Within ωB97M-V without VV10//ωB97X-D3(BJ), gaseous FeH(CO)4 (name: tetracarbonylhydridoiron) is found to have a molecular dipole moment of 0.61 D.
Within scalar-relativistic r2SCAN, an isolated system of one neutral lithium atom and one neutral carbon atom (lowest electronic state found, spin-unrestricted) is found to have a net number of unpaired electrons at 0.05 Å of 1, a net number of unpaired electrons at 0.07 Å of 1, a net number of unpaired electrons at 0.1 Å of 1, a net number of unpaired electrons at 0.125 Å of 1, a net number of unpaired electrons at 0.15 Å of 1 and a net number of unpaired electrons at 0.2 Å of 1.
the reaction Ru(chd)(CO)2* → Ru(CO)2* + chd* on Al-terminated RuAl(100) (chd: 1,3-cyclohexadiene) was studied in RPBE//rev-vdW-DF2 (remark: this method puts whole depositions too far uphill), where its reaction energy relative to isolated adsorbed species, without coadsorbate interactions equals -0.56 eV.
Within LAK on r2SCAN geometries, Ga-doped In2O3 (Ia-3, 4.8×10²⁰ cm⁻³, 1.56% of In sites substituted) (periodic array of neutral dopants, site beside 6 O, at the undoped r2SCAN lattice, site symmetry -3, no spin-orbit coupling) (remark: not checked against measurements; another form is close in energy, and other methods may prefer it) is found to have a root-mean-square matrix element for electron scattering by dopants, multiplied by the cell volume, at wavevector transfer 0.54 Å⁻¹ and 0.99 eV from the band edge of 11 eV Å³.
Within r2SCAN-D4//ωB97X-D3(BJ), the gas-phase dissociative ionization e⁻ + InMe(CF3) → In(CF3)⁺ + CH3 + 2 e⁻ (remark: not checked against measurements) is found to have a thermodynamic energy threshold E_thr at 0 K of 8.86 eV.
A defect pair of a C atom occupying an O lattice site and a H interstitial defect in HZO in No. 7 (polar orthorhombic phase, Hf and Zr in alternate (001) planes, charge +3, at a 3-fold site of O, C1 symmetry, local vibrational mode: the 2nd highest of 5, a bend or wag of H across its bond to C) was studied in r²SCAN (remark: the structure may be metastable in r2SCAN), where its kinetic energy distribution (KED) fraction for the H atom in the defect equals 0.94, its kinetic energy distribution (KED) fraction for the C atom in the defect equals 0.02 and its modal KE fraction (O neighbour, 1.46 Å from defect C) equals 0.02.
The reaction MoO2Cl* → MoO2* + Cl* (further dissociation; following MoO2Cl2 → MoO2Cl* + Cl*; the grafted Mo is bonded to three Ge of the surface) on bare Ge(100), with buckled dimers (p(2×2)) (1.28 nm² cell) was studied in transition-state theory on r2SCAN+rVV10 (remark: not checked against measurements; a lower path may exist), where its common logarithm of the reaction rate constant over the barrier (s⁻¹) at T = 100 °C equals -4.8, its common logarithm of the reaction rate constant over the barrier (s⁻¹) at T = 200 °C equals -1.2, its common logarithm of the reaction rate constant over the barrier (s⁻¹) at T = 300 °C equals 1.1 and its common logarithm of the reaction rate constant over the barrier (s⁻¹) at T = 400 °C equals 2.8.
an isolated system of one neutral scandium atom and one neutral copper atom (lowest electronic state found, relative to the separate atoms) was studied in scalar-relativistic MP2 (remark: not checked against measurements), where its V(r = 0.6 Å) equals 568.5 eV, its V(r = 0.7 Å) equals 315.4 eV, its V(r = 0.8 Å) equals 187.0 eV, its V(r = 0.9 Å) equals 115.5 eV, its V(r = 1.6 Å) equals 4.170 eV and its V(r = 1.8 Å) equals 1.158 eV.
Within rev-vdW-DF2//r2SCAN+rVV10, the reaction BuSH → SH* + C4H9* (BuSH = butanethiol) on bare tantalum(110) (1.23 nm² cell) (remark: not checked against measurements) is found to have an adsorbed-product state energy with respect to the isolated reactants (with annealing of the surface) of -3.60 eV.
m-phase Hf0.5Zr0.5O2 (P21/c) with a cerium content of 6.25% of all cations (clamped to the polar phase's (111) plane at +3% biaxial strain, in its own lowest orientation, one quasi-random Hf15Zr15Ce2O64 cell) was studied in r2SCAN+rVV10 (remark: not checked against measurements), where its total energy difference with respect to the Pca2_1 ferroelectric film equals -41.3 meV per formula unit.
Within transition-state theory on optB88-vdW//r2SCAN+rVV10, the reaction O-H* + Ru(tmm)(CO)3 → O-Ru(CO)3(tmm·H)* (Ru(tmm)(CO)3 = tricarbonyl(trimethylenemethane)ruthenium) at a full inhibitor layer of (3-aminopropyl)triethoxysilane (bound by APTES + H* → SiC7H18NO2* + C2H6O; 1.4 per nm²) on OH-terminated amorphous SiO2 (4.1 OH nm⁻²) (1.45 nm² cell, gas at 10 Pa) (remark: not checked against measurements; an unconfirmed saddle; one patch of a glass that a learned potential made; the slab has a lower form; with estimated vibrations) is found to have a lg(k/s⁻¹) for the reaction starting from the adsorbed state, 250 °C of -6.1.
(bis(trimethylsilyl)amido)diethylindium adsorbed on hydroxylated α-Al2O3(0001), with 15.3 bridging OH per nm² (coverage 0.73 per nm², intact) was studied in r2SCAN+rVV10, where its minimum In-O distance between adsorbate In and surface O equals 2.34 angstrom, its d_min(H···N) for O-H···N hydrogen bonds donated by the surface equals 2.07 angstrom, its maximum change in In–N bond length upon adsorption equals 0.061 angstrom, its maximum change in Si–N bond length upon adsorption equals 0.039 angstrom and its maximum change in In–C bond length upon adsorption equals 0.037 angstrom.